formula & case & method & remark & result \\
\hline
Pd at the Σ19 (331)[1-10] symmetric tilt grain boundary in fcc Cu & one solute atom per 1.11 nm² & r²SCAN & only its sign was checked against measurements & Δ(2γ_int) per solute atom in the Rice-Wang model, solute at its most stable site on either fracture surface (negative = embrittling) 0.06 eV; solute-induced change in work of separation, with the solute at its most stable site on either fracture surface 0.01 J m⁻² \\
sigma-5 (310)[001] symmetric tilt grain boundary in fcc Ir with Ge impurity & one solute atom per 0.94 nm² & GGA-PBEsol & only its sign in r2SCAN was checked against measurements & change in ideal work of separation per segregant atom, Rice-Wang thermodynamic model, segregant remaining at its as-fractured site (negative if embrittling) -0.48 eV \\
Ru_Si at the coincidence interface of tetragonal WSi$_{2}$(110) with 3C-SiC(111) terminated by Si & one solute atom per 0.71 nm², matched at 4:9 surface cells, rotated by 0.2°, SiC strained by -1.7% and -2.5% & RPBE & the same calculation in r2SCAN missed its lab check; an idealized interface, with no sites tried inside the SiC; includes a transfer of charge that parted faces wouldn't have & Rice-Wang embrittlement energy per solute atom, signed negative for embrittlers and positive for cohesion enhancers, solute ending up on the SiC fracture surface 0.97 eV \\
Zn substitution for Ti at the (113) TB of C54 TiSi$_{2}$ & one solute atom per 0.72 nm², with a the shortest axis and c the longest & r²SCAN & not checked against measurements; the fracture surfaces are metastable & Δ(2γ_int) per solute atom in the Rice-Wang model, solute at its most stable site on either fracture surface (negative = embrittling) -0.92 eV; solute-induced change in work of separation, with the solute at its most stable site on either fracture surface -0.21 J m⁻²; segregation energy at the free surface for the solute in its preferred site on either fracture surface, zero at a substitutional site in bulk TiSi$_{2}$ (negative = segregates) -2.66 eV \\
Bi at the Σ7 (321)[$\bar{1}$11] symmetric tilt grain boundary in bcc Mo & one solute atom per 0.93 nm² & RPBE & only its sign in r2SCAN was checked against measurements & change in ideal work of separation per segregant atom, Rice-Wang thermodynamic model, segregant remaining at its as-fractured site (negative if embrittling) -1.85 eV \\
Zr at the [0001] Σ13 (31$\bar{4}$0) symmetric tilt grain boundary in hcp Ru & one solute atom per 0.83 nm² & GGA-PBEsol & only its sign in r2SCAN was checked against measurements & change in ideal work of separation per segregant atom, Rice-Wang thermodynamic model, segregant remaining at its as-fractured site (negative if embrittling) 0.04 eV \\
Sb substituting for Si at the coincidence interface of C54 TiSi$_{2}$(001) with Ta-terminated WC-type TaN(0001) & one solute atom per 1.38 nm², matched at 7:19 surface cells, rotated by 4.2°, TaN strained by -1.2% and -1.8%, with a the shortest axis and c the longest & RPBE & the same calculation in r2SCAN missed its lab check; an idealized interface, with no sites tried inside the TaN; the conductor would break within itself first & Rice-Wang embrittlement energy per solute atom, signed negative for embrittlers and positive for cohesion enhancers, solute ending up on the TiSi$_{2}$ fracture surface -1.20 eV \\
F interstitial at the (112)[1$\bar{1}$0] symmetric tilt GB in C11b MoSi$_{2}$ & one solute atom per 0.82 nm² & GGA-PBEsol & not checked against measurements; on the faces it's nearly two separate defects & Δ(2γ_int) per solute atom in the Rice-Wang model, solute at its most stable site on either fracture surface (negative = embrittling) -3.17 eV \\
substitutional Pd on the Cu sublattice at the Σ5 (310)/[001] STGB in θ-CuAl$_{2}$ & one solute atom per 0.91 nm² & GGA-PBEsol & not checked against measurements & Δ(2γ_int) per solute atom in the Rice-Wang model, solute at its most stable site on either fracture surface (negative = embrittling) 0.11 eV \\
Ta substituting for Al at the Σ3 (112)[1-10] symmetric tilt grain boundary in CsCl-type IrAl & one solute atom per 0.88 nm² & r²SCAN & not checked against measurements & Δ(2γ_int) per solute atom in the Rice-Wang model, solute at its most stable site on either fracture surface (negative = embrittling) -0.83 eV; solute-induced change in work of separation, with the solute at its most stable site on either fracture surface -0.15 J m⁻²; segregation energy at the free surface for the solute in its preferred site on either fracture surface, zero at a substitutional site in bulk IrAl (negative = segregates) -1.77 eV \\
Sb substituting for Si at the metastable form of the coincidence interface of Si-terminated NiSi2(111) with N-terminated TiN(111) & one solute atom per 0.88 nm², matched at 7:12 surface cells, rotated by 10.9°, TiN strained by -2.8% and -2.8% & r²SCAN & this method missed its lab check; an idealized interface, with no sites tried inside the TiN; the clean interface may be only metastable; the fracture surfaces are metastable; the conductor would break within itself first & Rice-Wang embrittlement energy per solute atom, signed negative for embrittlers and positive for cohesion enhancers, solute ending up on the NiSi$_{2}$ fracture surface -2.01 eV; change in Griffith work of interfacial separation due to the solute, per unit area, solute on the NiSi$_{2}$ free surface after cleavage -0.37 J m⁻² \\
interstitial B at the coincidence interface of B20 CoSi(001) with Ta-terminated WC-type TaN(0001) & one solute atom per 1.54 nm², matched at 8:21 surface cells, rotated by 0°, TaN strained by -0.5% and -1.5% & RPBE & the same calculation in r2SCAN missed its lab check; an idealized interface, with no sites tried inside the TaN; the interface was relaxed in a higher electronic state; the host has moments that may be an artifact; the conductor would break within itself first & Rice-Wang embrittlement energy per solute atom, signed negative for embrittlers and positive for cohesion enhancers, solute ending up on the TaN fracture surface 0.09 eV \\
S at the Σ5 (210)[001] symmetric tilt grain boundary in fcc Au & one solute atom per 0.76 nm² & r²SCAN & only its sign was checked against measurements & change in ideal work of separation per segregant atom, Rice-Wang thermodynamic model, segregant remaining at its as-fractured site (negative if embrittling) -1.01 eV; change in work of separation per unit area (solute left in its as-cleaved position) -0.21 J m⁻² \\
yttrium at the coincidence-lattice interface of copper (111) with the (0001) face of β-phase Si$_{3}$N$_{4}$ & one solute atom per 0.50 nm², matched at 9:1 surface cells, rotated by 0°, Si3N4 strained by -0.3% and -0.3% & r²SCAN & this method missed its lab check; an idealized interface, with no sites tried inside the Si3N4; may not be fully relaxed; the conductor would break within itself first; the fracture surfaces are metastable & Rice-Wang change in work of separation per solute atom, solute on the Cu fracture surface (negative if embrittling) -0.22 eV; W$_{sep}$(segregated) − W$_{sep}$(clean), solute on the Cu free surface -0.07 J m⁻² \\
interfacial Pb in the Cu(111)/N-TiN(111) coincidence interface (N-terminated TiN) & one solute atom per 0.66 nm², matched at 4:3 surface cells, rotated by 30°, TiN strained by -2.4% and -2.4% & RPBE & the same calculation in r2SCAN missed its lab check; an idealized interface, with no sites tried inside the TiN & Rice-Wang change in work of separation per solute atom, solute on the Cu fracture surface (negative if embrittling) -2.02 eV \\
interstitial N at the coincidence interface of Si-terminated CoSi2(111) with bcc Ta(110) & one solute atom per 1.22 nm², matched at 5:8 surface cells, rotated by 24.7°, Ta strained by 0.5% and -1.5% & r²SCAN & this method missed its lab check; an idealized interface, with no sites tried inside the Ta; the conductor would break within itself first & Rice-Wang embrittlement energy per solute atom, signed negative for embrittlers and positive for cohesion enhancers, solute ending up on the CoSi$_{2}$ fracture surface 2.05 eV; change in Griffith work of interfacial separation due to the solute, per unit area, solute on the CoSi$_{2}$ free surface after cleavage 0.27 J m⁻² \\